According to r2SCAN+rVV10, Zr2Nb2C3 (R-3m) has a spectral width of the hyperbolic region of 0.00 eV, a chroma C* of 4, a L* value of 74, a redness (a*) of 0.00, a b* component in CIE L*a*b* color space of 4 and a lowest principal plasma energy of 3.51 eV.
At the r2SCAN+rVV10 level, HgCd3Te4 (I-42m) shows a lattice thermal conductivity along the most conductive direction at 300 K (BTE, r2SCAN) of 1.24 W m⁻¹ K⁻¹.
According to r2SCAN meta-GGA, Mo11Cr5 (Pm) has a largest atomic magnetic moment of 2.14 Bohr magnetons, a magnetic polarization J of 0.01 T, a magnitude of the spin polarization at the Fermi level of 2 % and a FM stabilisation energy against the most favourable competing order of -163 meV per magnetic atom.
At the HSE06 hybrid DFT level, Sc2SnTe4 (Pnma) shows a theoretical direct band gap of 1.37 eV.
According to HSE06 hybrid DFT, Cu2ZnGeTe2S2 (Pmn21) has a theoretical direct band gap of 1.56 eV.
According to r2SCAN meta-GGA, ZrZn (Pm-3m) has a theoretical density of 7.08 g/cm^3, a signed distance to the hull of all other phases (positive above) of -30 meV atom⁻¹, a cohesive energy of 3.89 eV per atom and a density of states at the Fermi energy of 0.16 per eV per atom.
According to r2SCAN meta-GGA, a L21 Cu2MnAl(211) slab has a work function Φ of 4.29 eV.
According to a learned potential, harmonic, on a structure that the potential relaxed and DFT didn't, Sc5Ge3 (P63/mcm) (element: Sc) has a lowest Γ-point optical phonon frequency from a machine-learned potential (negative if imaginary) of 64 cm⁻¹, a highest zone-centre mode wavenumber from an ML force field neglecting LO/TO splitting of 326 cm⁻¹, a lowest cell-doubling zone-boundary phonon frequency (MLIP, imaginary modes shown as negative) of 71 cm⁻¹, an imaginary soft-mode frequency from an ML potential (most negative value, 0 if none) of 0 cm⁻¹, a highest phonon frequency from a machine-learned interatomic potential of 326 cm⁻¹ and a MLIP-predicted mean phonon wavenumber of 187 cm⁻¹.